Computed values

beta-Ga2O3, defect pair of a Ca-on-Ga substitution and a Li interstitial defect (Ca_Ga–Li_i), charge 0, on the Ga site with 6 O at 1.94 to 2.07 Å, atom: Ca with 6 O at 2.16 to 2.33 Å, part of the defect by PBEsol ΔSCF on r2SCAN geometries (remark: such values missed their lab check, which had only other elements) -> Ca 2p binding energy minus that of calcium substituting for gallium in charge state -1 0.46 eV
cubic O3Y2 [Ia-3], defect pair of a Ca-on-Y substitution and a Hf-on-Y substitution (CaY–HfY), charge 0, on the Y site with 6 O at 2.25 to 2.33 Å and the Y site with 6 O at 2.28 Å, atom: Ca with 6 O at 2.35 to 2.46 Å, part of the defect by PBEsol ΔSCF on r2SCAN geometries (remark: such values missed their lab check, which had only other elements) -> Ca 2p binding energy minus that of calcium substituting for yttrium in charge state -1 0.36 eV
GaN, defect pair of an Al-on-Ga substitution and a Ca-on-Ga substitution (AlGa–CaGa), charge -1, atom: Ca with 4 N at 2.22 to 2.24 Å, part of the defect by PBEsol ΔSCF on r2SCAN geometries (remark: such values missed their lab check, which had only other elements) -> Ca 2p binding energy minus that of calcium substituting for gallium in charge state -1 0.03 eV